First-principles data

At the PET-OMat-S (machine-learned potential) level, tetragonal Y3Ru2Pt [P4/mmm, no. 123] shows an elastic constant C44 of 34.94 GPa, a Poisson's ratio (Hill average) of 0.336, a longitudinal speed of sound in a polycrystal of 4.262 km/s, a transverse speed of sound in a polycrystal of 2.118 km/s and an elastic Debye temperature of 259.7 K.
At the r²SCAN level, IrPt2Ag [Pmmm] shows a transverse speed of sound in a polycrystal of 2.071 km/s and an elastic Debye temperature of 278.3 K.
At the r²SCAN level, monoclinic Ga3AlAsP3 [Pm, no. 6] (remark: without LO-TO splitting) shows a top optical phonon of 436 cm-1.
At the LDA level, trigonal GaAl3As2Bi2 [P3m1, no. 156] (remark: without LO-TO splitting) shows a top optical phonon of 352 cm-1.